DFT results

formula & space group & case & functional & remark & result \\
\hline
RbNaZn$_2$P$_2$ & P4mm, no. 99 & - & r²SCAN & - & lowest optical phonon at the zone centre (negative if imaginary) 76.57 cm⁻¹ \\
FeSi & Pm-3m, no. 221 & +2% biaxial strain in the (110) plane & CHGNet 0.3.0 (machine-learned potential) & - & lowest optical phonon at the zone centre (negative if imaginary) -78.49 cm⁻¹ \\
Ta$_3$ZrC$_4$ & Pmmm, no. 47 & - & PET-MAD-S 1.6 (machine-learned potential) & - & lowest optical phonon at the zone centre (negative if imaginary) 68.07 cm⁻¹ \\
ordered In$_{0.5}$Al$_{0.5}$Cl$_3$ & C2, no. 5 & -0.5% biaxial strain in the (001) plane & rVV10 & - & lowest optical phonon at the zone centre (negative if imaginary) 76.54 cm⁻¹ \\
PbCdSTe & R3m, no. 160 & - & r²SCAN & - & lowest optical phonon at the zone centre (negative if imaginary) 40.30 cm⁻¹ \\
CdI2-type HfSe$_2$ & - & +1.5% shear strain between [1-100] and [0001] & optB86b-vdW & - & lowest optical phonon at the zone centre (negative if imaginary) 91.46 cm⁻¹ \\
LaScInN3 & P2/m & - & MACE-MPA-0 (machine-learned potential) & - & lowest optical phonon at the zone centre (negative if imaginary) -232.4 cm⁻¹ \\
wurtzite MgTe & - & - & PET-OMAD-S+D3(BJ) (machine-learned potential) & - & lowest optical phonon at the zone centre (negative if imaginary) 26.25 cm⁻¹; mean lattice thermal conductivity at 300 K 6.425 W/(m K); lattice thermal conductivity across the c axis at 300 K 6.091 W/(m K); lattice thermal conductivity along the c axis at 300 K 7.093 W/(m K); mean lattice thermal conductivity at 300 K with a single isotope of each element 6.623 W/(m K) \\
Zn$_5$SSe$_2$Te$_2$ & R3m, no. 160 & - & r²SCAN & - & lowest optical phonon at the zone centre (negative if imaginary) 33.32 cm⁻¹; mean lattice thermal conductivity at 300 K 8.852 W/(m K); lattice thermal conductivity across the c axis at 300 K 9.953 W/(m K); mean lattice thermal conductivity at 300 K with a single isotope of each element 9.178 W/(m K) \\
BaSrPdAg & Amm2, no. 38 & +1% biaxial strain in the (001) plane & HSE & - & lowest optical phonon at the zone centre (negative if imaginary) 57.78 cm⁻¹ \\
In$_3$Au$_3$AlAs$_7$ & R3m, no. 160 & - & MACE-MPA-0 (machine-learned potential) & - & lowest optical phonon at the zone centre (negative if imaginary) 15.85 cm⁻¹ \\
PdGaSn & F-43m & on the lattice of PdAlSn & PET-OMAD-S (machine-learned potential) & - & lowest optical phonon at the zone centre (negative if imaginary) 139.0 cm⁻¹ \\
ordered Ge$_{0.6}$Si$_{0.4}$ & R-3m, no. 166 & +4.5% biaxial strain in the (0001) plane & GFN1-xTB (tight binding) & - & lowest optical phonon at the zone centre (negative if imaginary) 45.93 cm⁻¹ \\
ordered In$_{0.625}$Ga$_{0.375}$Sb & R3m, no. 160 & - & GGA-PBEsol & metallic, and in good metals electrons carry most of the heat; the lattice part leaves out scattering by electrons, so may be too high & lowest optical phonon at the zone centre (negative if imaginary) 18.72 cm⁻¹; mean lattice thermal conductivity at 300 K 7.849 W/(m K); lattice thermal conductivity across the c axis at 300 K 8.486 W/(m K); lattice thermal conductivity along the c axis at 300 K 6.575 W/(m K); mean lattice thermal conductivity at 300 K with a single isotope of each element 7.900 W/(m K) \\
SnGeSiN4 & Imma & - & GGA-PBEsol & - & lowest optical phonon at the zone centre (negative if imaginary) 98.14 cm⁻¹ \\
Hf$_2$PdAu & Fm-3m, no. 225 & - & PET-OMat-S (machine-learned potential) & - & lowest optical phonon at the zone centre (negative if imaginary) 33.87 cm⁻¹ \\